First-principles data

compound; symmetry; system; method; remark; result
FeRh2Ga3; P4/mmm; using the FeRh2Al3 cell parameters; PET-OMat-S (machine-learned potential); -; "G_H 90.24 GPa; aggregate Young's modulus Y (VRH) 236.7 GPa; single-crystal elastic constant C11 324.8 GPa; single-crystal elastic constant C12 149.4 GPa; single-crystal elastic constant C13 152.3 GPa; single-crystal elastic constant C33 325.3 GPa"
Li2FeBr5; Cm; -; DFT (PBEsol); doubtful: the gap is so narrow that the bands may be inverted; conduction-band effective mass 6.85 m_0
tantalum monoarsenide; I41md; uniaxial strain ε = -1% along [100]; r2SCAN meta-GGA; -; "strain-induced change in total energy 1.047 meV per atom; uniaxial stress (+ tensile, − compressive) -1.901 GPa"
Mg6Ni8ZnCd; Cmmm; -; optPBE-vdW; -; electronic DOS in a window of about ±0.4 eV centered on the Fermi energy 0.432 states/eV per atom
YPdHg; P-62m; -; PET-MAD-S 1.6 (machine-learned potential); without LO-TO splitting; maximum zone-center phonon frequency (no LO-TO splitting) 144 cm-1
Sr2RuS4; I4/mmm; under 1 GPa; revTPSS; -; average volume per atom 22.4 A^3/atom
CO2; P42/mnm; at 4 GPa; LAK; doubtful; m_h* (harmonic average over directions) 2.250 m_0
Ir4Co4Si3Ge; Pm; -; PET-OMat-S (machine-learned potential); -; average volume per atom 12.6 A^3/atom